Within r2SCAN+D3(BJ)-ATM, Sr<sub>3</sub>WO<sub>6</sub> (space group #12) is found to have a mean electron effective mass of 0.99 electron masses. PbZn<sub>4</sub>SSe<sub>4</sub> (space group #160) was studied in HSE06 hybrid DFT, where its mean electron effective mass equals 0.88 electron masses. Within vdW-DF2, BaPO<sub>3</sub> (space group #225) is found to have a mean electron effective mass of 0.30 electron masses. Na<sub>2</sub>LiSb (space group #216) was studied in MVS, where its mean electron effective mass equals 0.30 electron masses. Al6P3As2Sb (space group P3m1) was studied in DFT (PBEsol) (remark: doubtful: the gap is so narrow that the bands may be inverted), where its mean electron effective mass equals 0.37 electron masses. InGa<sub>2</sub>P<sub>2</sub>As (space group #1) was studied in DFT (PBEsol), where its mean electron effective mass equals 0.06 electron masses. Ca<sub>4</sub>H<sub>5</sub>F<sub>3</sub> (space group #215) was studied in DFT (PBEsol), where its mean electron effective mass equals 1.40 electron masses. Within r2SCAN+D3(BJ)-ATM, MgZnHgO<sub>3</sub> (space group #10) is found to have a mean electron effective mass of 0.35 electron masses. Within r2SCAN meta-GGA, AgRhGeS<sub>4</sub> (space group #74) is found to have a mean electron effective mass of 0.48 electron masses. Cs3K3TeS2Se3 (space group R3) was studied in DFT (PBEsol), where its mean electron effective mass equals 0.41 electron masses. Within r2SCAN+D3(BJ), AlSbSiSe (space group #156) (remark: doubtful: two programs disagree under rev-vdW-DF2) is found to have a mean electron effective mass of 0.42 electron masses. Within DFT (PBEsol), BaAgAuSe<sub>2</sub> (space group #67) is found to have a mean electron effective mass of 0.27 electron masses. Ti<sub>2</sub>Pt<sub>2</sub>GeSi (space group #160) was studied in r2SCAN meta-GGA, where its mean electron effective mass equals 0.56 electron masses. Within r2SCAN+rVV10, Mg<sub>2</sub>Zn<sub>3</sub>S<sub>4</sub>Se (space group #44) is found to have a mean electron effective mass of 0.21 electron masses. HfZrCo<sub>2</sub>As<sub>2</sub> (space group #115) was studied in r2SCAN meta-GGA (remark: doubtful), where its mean electron effective mass equals 1.33 electron masses. Mg<sub>2</sub>Cd<sub>3</sub>HgTe<sub>6</sub> (space group #156) was studied in DFT (PBEsol), where its mean electron effective mass equals 0.06 electron masses. TiSiC<sub>2</sub> (space group #160) was studied in LDA (VWN) (remark: doubtful), where its mean electron effective mass equals 0.77 electron masses. Within WC, ordered Mg<sub>0.75</sub>Hg<sub>0.25</sub>S (space group #65) (remark: doubtful: the gap is so narrow that the bands may be inverted) is found to have a mean electron effective mass of 0.29 electron masses. SrNb<sub>2</sub>O<sub>6</sub> (space group #12) was studied in r2SCAN meta-GGA, where its mean electron effective mass equals 1.15 electron masses. Within HLE17, MgP<sub>2</sub> (space group #33) is found to have a mean electron effective mass of 0.61 electron masses. Cu<sub>2</sub>TiBr<sub>6</sub> (space group #148) was studied in r2SCAN+rVV10 (remark: doubtful), where its mean electron effective mass equals 2.02 electron masses. Within DFT (PBEsol), ScAlO3 (space group R-3c) is found to have a mean electron effective mass of 2.07 electron masses. NaLiMg2I6 (space group Cm) was studied in r2SCAN+D3(BJ), where its mean electron effective mass equals 0.32 electron masses. Within vdW-DF-cx, Ba<sub>2</sub>CaSb<sub>2</sub> (space group #164) is found to have a mean electron effective mass of 0.18 electron masses.